InSeI [R3m] was studied in r2SCAN+rVV10, where its formation energy from the elements equals -0.6 eV/atom.